Simulation summary

Q: What does PBE give for the (11-20) surface of zinc sulfide (ZnS) (space group R3m, No. 160) (7.7 Å thick film)?
A: The electron affinity χ is 3.6 eV.
In experiments on ZnS (zincblende, F-43m), the electron affinity is 3.9 eV.

Task: estimate the HSE06@PBE result for the (11-20) surface of cesium oxide (Cs2O) (space group R-3m, No. 166) (10.6 Å thick film).
Answer: electron affinity χ 1.4 eV
When Cs2O (R-3m) is measured, the electron affinity is 0.6 eV.